* InSe$_{3}$ (P1), free-standing 2D crystal, 2-layer: r²SCAN+D3(BJ)-ATM calculated E$_{g}$ 0.93 eV